Q: What does PBE+U give for Ba5Eu2Pd13 intermetallic (No. 164)?
A: The net magnetic moment is 0.71 μB per atom.

When Pd3Fe (Cu3Au type, Pm-3m) is measured, the saturation moment per atom is 1 μB (approximate value).
Task: estimate the DFT-PBE result for Pd3Fe (C2/m).
Answer: net magnetic moment 1.02 μB per atom